Calculated properties

tetragonal WVLa2N4 [P4/mmm], m/n superlattice, m = 1, n = 1 / MGGAC / calculated energy gap: 0.00 eV
GaInSSe2, isolated sheet / LAK / calculated energy gap: 1.12 eV
tetragonal MnRb2Br4 [I4/mmm] / HSE06 (remark: not the ground state) / calculated energy gap: 3.56 eV
quaternary Heusler MnFeCoGa [F-43m], 1 + 1 superlattice / MS-PBEl (remark: doubtful) / calculated energy gap: 0.00 eV
trigonal ordered HgSe0.25Te0.75 [P3m1] / HSE06 / calculated energy gap: 0.00 eV
monoclinic PbGe5 [P21/m] / PBEsol / calculated energy gap: 0.00 eV
rhombohedral HgZn3MnZr [R3m] / HSE06 / calculated energy gap: 0.00 eV
tetragonal PbSnIr [P4/nmm], m/n superlattice, m = 1, n = 1 / HSE06 / calculated energy gap: 0.00 eV
tetragonal Ga2Se2Te [I41md] / HSE06 / calculated energy gap: 2.66 eV
tetragonal NaKTe [P4/nmm] / sX-LDA / calculated energy gap: 2.21 eV
Yb4Bi2O [I4/mmm] / HSE06 (remark: 4f levels left out) / calculated energy gap: 0.97 eV
L12 Ni3Pt [Pm-3m] / PBEsol+SOC / calculated energy gap: 0.00 eV